Simulation summary

crystal & symmetry & case & experimental value & functional & result \\
\hline
Mo2CuNiAl8 & P4/mmm & -3.6% biaxial strain in the (100) plane, other dimensions held & - & DFT (r2SCAN) & mean density of states in a window of roughly ±0.4 eV centred on E_F 0.183 states/eV per atom; strain energy 44.09 meV atom⁻¹; average in-plane stress (tensile positive) -12.32 GPa \\
CoRu & Cmme & on the lattice of CoFe & - & DFT (PBEsol) & calculated VBM–CBM gap 0.0 eV \\
B2 nickel monoaluminide & - & - & - & r2SCAN+rVV10 & mean density of states in a window of roughly ±0.2 eV centred on E_F 0.401 states/eV per atom; Fermi velocity averaged over the Fermi surface 7.178 10⁵ m/s \\
Al3P3N8 & P-6 & - & - & DFT (PBEsol) & calculated smallest direct gap 0.354 eV \\
L12 MnNi3 & Pm-3m & - & a = 3.593 Å (L1_2) & DFT (PBE) & lattice parameter along the a axis 3.566 Å; density 8.461 g/cm^3; average nearest-neighbor distance 2.521 Å; minimum distance from Mn to its nearest neighbors 2.521 Å; distance from Mn to its farthest first-shell neighbor 2.521 Å \\
CdZnGa4O8 & F-43m & - & - & rSCAN & calculated VBM–CBM gap 2.6 eV \\
BiSb3Te6 & - & 2D sheet & - & DFT (PBE) & calculated smallest direct gap 0.947 eV \\
Cu6InSn & P4/mmm & -1% biaxial strain in the (001) plane & - & DFT (PBE) & calculated VBM–CBM gap 0.0 eV \\
Cu & Fm-3m & - & C44 = 75.4 GPa (cubic, single crystal, 298 K), Poisson's ratio = 0.33 (fcc, approximate), longitudinal speed of sound = 5010 m/s (298 K, rolled), transverse speed of sound = 2.25 km/s (torsion wave in bar), Debye temperature = 343 K (calorimetric, low temperature) & DFT (PBEsol) & elastic constant C44 92.15 GPa; isotropic Poisson ratio (VRH) 0.341; polycrystalline P-wave velocity 5.123 km/s; aggregate shear-wave velocity V_S 2.515 km/s; Θ_D (elastic) 374.2 K \\
MoSeTe & P-3m1 & +3% biaxial strain in the (0001) plane & - & DFT (LDA) & calculated smallest direct gap 1.025 eV \\
ordered AlSe0.5S0.5 & - & 2D sheet & - & DFT (PBE) & average nearest-neighbor distance 2.376 Å; out-of-plane distance between the outermost atoms 3.391 Å; lattice parameter along the a axis 3.700 Å; b-axis length 9.968 Å; mean bond length between the Al site and its 4 nearest neighbours 2.452 Å \\
Cd3SeTe2 & I-4m2 & -3.6% uniaxial strain along [100] & - & DFT (PBEsol) & harmonic average of the effective mass of holes over crystal directions 0.102 m0; strain energy 5.892 meV atom⁻¹; σ_uniaxial (tensile > 0) -1.560 GPa \\